{"compound": "substitutional nitrogen (N_O) with additional hydrogen near the a-Al2O3/a-InGa3Zn2O8 heterointerface", "system": "2.5 Å into the a-InGa3Zn2O8 from interface 1", "method": "r²SCAN", "remark": "one site in one model; includes a wider rearrangement of the stack; not checked against measurements", "H binding energy relative to interstitial H 5.5 Å into a-InGa3Zn2O8, positive if bound, E_F at the CBM of a-InGa3Zn2O8 [eV]": 0.63}